formula	system	functional	remark	result
the reaction SiH3Cl* → SiH2Cl* + H* on Si-terminated Mo3Si(110) precovered with 17.7 F per nm²	1.35 nm² cell	optB88-vdW//rev-vdW-DF2	not checked against measurements; the surface itself rearranges	reaction energy with each species adsorbed separately 1.66 eV
a-HfSiO₄	reaction Si-O + HBr → Si-Br + H-O of one molecule with one Si-O bond, at one 1.63 Å bond picked as typical, with the attacked Si bonded to 4 O, and the leaving O to 1 Si and 1 Hf at an angle of 137° to the bond	r2SCAN on r2SCAN+rVV10 geometries	the same calculation in r2SCAN+rVV10 missed its lab check on reaction energies; a learned potential made the glass; other bonds change too; the search is unsure in glasses with a metal; the molecule splits at another bond first	overall reaction energy from the free gas molecule and guest-free glass to the product (negative if downhill) 1.24 eV
reaction CH₂CHCCCHCHC* + O* → CHCHCCCHCHC* + OH* on the Ir(100) surface	-	optB88-vdW//rev-vdW-DF2	not checked against measurements	reaction energy with each species adsorbed separately -0.26 eV
CH₃OH* → CH₃O* + H* over Mo(110) carrying 1.1 PhMe/nm²	1.75 nm² cell	rev-vdW-DF2	not checked against measurements	reaction energy with each species adsorbed separately -1.62 eV
clean Al0.25Ga0.75N(0001) with N adatoms	reaction 2 N (adatoms) → N2(g) (desorption of a group V dimer) at two adatoms in neighbouring hollows (bare N and bare N), not counting the cost of moving one adatom there from the 2×2 pattern, 1.04 nm² cell	RPBE//r2SCAN+rVV10	not checked against measurements; one random arrangement of the alloy	overall reaction energy, products separated -0.54 eV
reaction SiH3CH3* → CH3* + SiH3* on Si-terminated NbSi2(10-12) precovered with 7.8 CH3 per nm²	1.53 nm² cell	optB88-vdW//rev-vdW-DF2	not checked against measurements; the surface itself rearranges; the layer rearranges into a higher form than its reference, and a lower one may exist; may include a further rebuilding of the surface	reaction energy with each species adsorbed separately 0.66 eV
Ta(110) with its terrace covered by 3.3 Cl per nm²	etch step *TaOCl2 + *Cl → TaOCl3(g) (the Ta is an adatom, and takes Cl from the terrace), 1.23 nm² cell	r2SCAN+rVV10	not checked against measurements	energy of reaction with the products at infinite separation 5.08 eV; ΔE_rxn (to adsorbed products) 0.90 eV; E_des of the gaseous product 4.18 eV; reaction energy to the adsorbed product in its lowest form found 0.50 eV; desorption energy of the gaseous product relative to its most stable adsorbed state found 4.58 eV
OOH* dissociation to O₂* + H* at the (111) surface of platinum	-	r2SCAN+rVV10//rev-vdW-DF2	not checked against measurements	reaction energy with each species adsorbed separately -0.17 eV
α-AlF₃(011̄2) at its sixfold-coordinated site	ligand transfer F* + Al(C2H5)3 → C2H5* + AlF(C2H5)2, which hands C2H5 to a top Al atom (originally bonded to 6 F), 1.92 nm² cell	RPBE//r2SCAN+rVV10	not checked against measurements; the product has a lower form	ΔE_rxn from the most strongly bound state found to the separated products 1.67 eV
HCOOH* → HCOO* + H* on Ru(101̄5) with 1.2 chd per nm²	1.69 nm² cell, chd: 1,3-cyclohexadiene	optB88-vdW//rev-vdW-DF2	not checked against measurements	reaction energy with each species adsorbed separately -1.29 eV
organosilicate glass (SiCOH) with one methyl group to each Si (modelled as Si22C22O33H66)	reaction Si-O + H2S → Si-SH + H-O of one molecule with one Si-O bond, at one 1.65 Å bond picked for a low product, with the attacked Si bonded to 3 O and 1 C, and the leaving O to 2 Si at an angle of 128° to the bond	r2SCAN+rVV10	this method missed its lab check on reaction energies; the glass is a bond-switching model	overall reaction energy from the free gas molecule and guest-free glass to the product (negative if downhill) 0.05 eV
BH₃(a) → BH₂(a) + H(a) on the Rh(211) surface with a preadsorbed chlorine density of 5.6 atoms/nm²	1.07 nm² cell	optB88-vdW//rev-vdW-DF2	not checked against measurements	reaction energy with each species adsorbed separately -0.34 eV
clean m-WO₃(001)	ligand transfer O* + Hacac → O-H* + acac*, which hands acac to a top W atom (originally bonded to 5 O), 1.08 nm² cell	RPBE//r2SCAN+rVV10	not checked against measurements; its electronic state is in doubt; other bonds change too	reaction energy from the separated reactants to the product 4.08 eV
CH₂N* → HCN* + H*, Al/Cu-terminated η2-CuAl(001), axes b < c < a	-	rev-vdW-DF2	not checked against measurements	reaction energy with each species adsorbed separately 0.61 eV
surface step CH₂NCCH* → CHCN* + CH₂* on aluminum/copper-terminated θ-CuAl₂(101)	-	RPBE//rev-vdW-DF2	not checked against measurements	reaction energy with each species adsorbed separately -0.60 eV
CHCHCHCHC* → CHCHC* + C₂H₂* on the Si-terminated HfSi(210) surface (b < c < a)	-	rev-vdW-DF2	not checked against measurements	reaction energy with each species adsorbed separately 0.32 eV
the reaction ZrCpCl3* + H* → ZrCl3* + CpH* on Al-terminated D023-ZrAl3(110)	-	r2SCAN+rVV10//rev-vdW-DF2	this method puts whole depositions too far uphill	reaction energy with each species adsorbed separately 0.87 eV
otherwise clean Ge(001)-2×1	reaction H* + Br* → HBr(g) (recombinative desorption) at neighbouring atoms of two dimers in one row (Ge-H and Sn-Br), 2.56 nm² cell	rev-vdW-DF2//r2SCAN+rVV10	not checked against measurements	overall reaction energy, products separated 1.51 eV
OH-covered wurtzite ZnO(0001) with 5.6 bridging OH groups per nm²	reaction O-H* + O-Zn(OH)* → (O)2Zn* + H2O (condensation; following O-H* + ZnMe2 → O-ZnMe* + CH4 and then O-ZnMe* + H2O → O-Zn(OH)* + CH4; the grafted Zn is bonded to one O and one OH of the surface), 1.08 nm² cell	r2SCAN+rVV10	not checked against measurements; the polar slab has an unscreened field	reaction energy to the separated products at the best site found 1.88 eV
β-Si₃N₄(0001) with a mixed termination of 6.0 NH₂ nm⁻² and 6.0 NH nm⁻²	etch step (*N)2(*NH)SiBr + HCl(g) → (*N)2(*NH)SiCl + HBr(g) (HCl replacing Br), 1.50 nm² cell	RPBE//r2SCAN+rVV10	not checked against measurements	E(separated products) − E(separated reactants) -0.07 eV
otherwise uncovered (110) surface of AlAs	reaction AsH3(g) + CH3* → AsH2* + CH4(g) (exchange with a surface group; the molecule's H atom bonds to the surface group's C atom, and the rest of the molecule stays on the surface) at a surface Al atom, a neighbouring As bears H, 1.36 nm² cell	r2SCAN+rVV10	not checked against measurements	energy of reaction between isolated reactants and isolated products -0.76 eV; energy of reaction from isolated reactants to adsorbed products, before any product desorbs -1.02 eV
the reaction Si3H8* → SiH3SiH2* + SiH3* on Ru/Si-terminated CsCl-type RuSi(110) precovered with 14.4 Si per nm²	0.97 nm² cell	optB88-vdW//rev-vdW-DF2	not checked against measurements; the surface itself rearranges	reaction energy with each species adsorbed separately -0.68 eV
surface reaction SiF₃N(CH₃)₂* → N(CH₃)₂* + SiF₃* on tetragonal MoSi₂(110) (Mo/Si termination)	-	RPBE//rev-vdW-DF2	not checked against measurements	reaction energy with each species adsorbed separately -0.62 eV
reaction Al(EtCp)(CH3)2* → Al(EtCp)(CH3)* + CH3* on Al-terminated NiAl(100)	-	optB88-vdW//rev-vdW-DF2	this method puts whole depositions too far uphill; an adsorbate's ring lies on the surface, and has nearly left its metal	reaction energy with each species adsorbed separately -0.30 eV
reaction HfCp2Cl* → HfCp2* + Cl* on Hf/N-terminated HfN(100)	-	rev-vdW-DF2	this method puts whole depositions too far uphill	reaction energy with each species adsorbed separately 0.11 eV
OH-functionalized amorphous SiO₂ (4.1 groups/nm²)	reaction O-H* + O-SiMe(OMe)2* → (O)2SiMe(OMe)* + MeOH (later ligand exchange; following O-H* + SiMe(OMe)3 → O-SiMe(OMe)2* + MeOH; the grafted Si is bonded to one O of the surface), 1.45 nm² cell	RPBE//r2SCAN+rVV10	not checked against measurements; one patch of a glass that a learned potential made	energy of the separated products relative to the initial state 0.29 eV; ΔE_rxn to the adsorbed products, prior to product desorption 0.19 eV; gaseous product desorption energy 0.10 eV
*CHCHCHCHCH → *CHCHCHCH + *CH on the Al-terminated (101̄1) facet of Ni₂Al₃	-	r2SCAN+rVV10//rev-vdW-DF2	not checked against measurements	reaction energy with each species adsorbed separately -0.75 eV
rutile-TiO₂(110), adsorbate-free	reaction H2 → H* + H* (dissociative adsorption), 1.15 nm² cell	HSE06-D3(BJ)//r2SCAN+rVV10	not checked against measurements; a product with both H on O may be much lower; sensitive to the slab's thickness	reaction energy relative to the separated reactants 0.11 eV
the reaction AlHCl2* → AlCl2* + H* on Al/Ru-terminated RuAl(110)	-	RPBE//rev-vdW-DF2	this method puts whole depositions too far uphill	reaction energy with each species adsorbed separately 0.07 eV
amorphous Al2SiO5	reaction Si-O + H2 → Si-H + H-O of one molecule with one Si-O bond, lowest found in a search over such bonds	r2SCAN+rVV10	this method missed its lab check on reaction energies; a learned potential made the glass; the search is unsure in glasses with a metal	overall reaction energy from the free gas molecule and guest-free glass to the product (negative if downhill) 0.47 eV
a-As₂Se₃	reaction Se-Se + H2 → Se-H + H-Se of one molecule with one Se-Se bond, at one 2.36 Å bond picked as typical, with the attacked Se bonded to 1 Se and 1 As, and the leaving Se to 1 Se and 1 As at an angle of 97° to the bond	PBE0-D3(BJ) on r2SCAN+rVV10 geometries	the same calculation in r2SCAN+rVV10 missed its lab check on reaction energies; a learned potential made the glass	overall reaction energy from the free gas molecule and guest-free glass to the product (negative if downhill) -0.05 eV
amorphous Zn2SiO4	reaction Si-O + HCl → Si-Cl + H-O of one molecule with one Si-O bond, at one 1.63 Å bond picked as typical, with the attacked Si bonded to 4 O, and the leaving O to 1 Si and 2 Zn at angles of 122° and 129° to the bond	rev-vdW-DF2 on r2SCAN+rVV10 geometries	the same calculation in r2SCAN+rVV10 missed its lab check on reaction energies; a learned potential made the glass; other bonds change too; the search is unsure in glasses with a metal; the molecule falls apart with no barrier	overall reaction energy from the free gas molecule and guest-free glass to the product (negative if downhill) 1.60 eV